DFT results

Q: What does TASK give for the oxygen vacancy complexed with nitrogen in the vicinity of the interface of amorphous Al2O3 with bixbyite-type In2O3(001) (4.7 Å past interface 1 into the bixbyite In2O3) (remark: one site in one model; shallow levels aren't counted; the defect moves or rebonds away from this site; includes a wider rearrangement of the stack; a more oxidized form may be more stable)?
A: The stable charge with the Fermi level at the VBM of bixbyite In2O3 is 4 e.